α-cristobalite SiO$_{2}$(101) with a single-silanol density of 4.9 nm⁻², band of the bend of OH bonded to Hf and Si (mixed with the bend of OH bonded to Si; motion of the slab's own bonds; the higher in wavenumber of 2 such; 2 modes per cell) at the reacting site before the step Hf-O-H* + ZrCl4 → Hf-O-ZrCl3* + HCl (earlier: HfCl4 binds at O-H and loses Cl as HCl, then H2O replaces the grafted group's Cl with OH, releasing HCl (three times)), 1.6 nm² cell
functional: DFT (PBEsol)
remark: not checked against measurements; rough, from few k-points
infrared intensity (per cell, summed over both in-plane directions): 440 km/mol

clean Si0.75Ge0.25(001)-2×1, band of the antisymmetric deformation of GeH3 bonded to Si (2 modes per cell) at the reacting site after the step GeH4(g) → GeH3* + H* (at the two atoms of one dimer (bare Si and bare Si)), 2.4 nm² cell
functional: rev-vdW-DF2
remark: not checked against measurements; the product may have lower forms
infrared intensity (per cell, field normal to the surface): 2.1 km/mol

otherwise H-covered Si(001)-2×1, with its top layer of Ge, band of the symmetric Ge-B stretch of BH2 bonded to two Ge (one mode per cell) at the reacting site after the step B2H6(g) → BH3* + BH3(g) (at the two atoms of one dimer (bare Ge and bare Ge)), 2.4 nm² cell
functional: rev-vdW-DF2
remark: not checked against measurements; the product may have lower forms
infrared intensity (per cell, field normal to the surface): 0.6 km/mol

hydrogen-terminated germanium (100)-(2×1) with one hydrogen atom at each end of every dimer, band of the symmetric C-H stretch of CH3 bonded to N (6 modes per cell) at the reacting site after the step Ge-H* + Hf(NMe2)4 → Ge-Hf(NMe2)3* + HNMe2, 1.3 nm² cell
functional: DFT (PBEsol)
remark: not checked against measurements; the product may have lower forms; rough, from few k-points
infrared intensity (per cell, summed over both in-plane directions): 420 km/mol